{"formula": "CsAcTa2O7", "sg": "P4/mmm, #123", "xc": "r2SCAN", "volume [Å³ per atom]": 16.1}
{"formula": "LuB3C3", "sg": "P-62m", "xc": "r²SCANh", "volume [Å³ per atom]": 10.9}
{"formula": "Ca2ErTaO6", "sg": "R3, #146", "xc": "r2SCAN", "volume [Å³ per atom]": 13.6}
{"formula": "Si3O3N2", "sg": "Cc", "xc": "r2SCAN", "volume [Å³ per atom]": 12.1}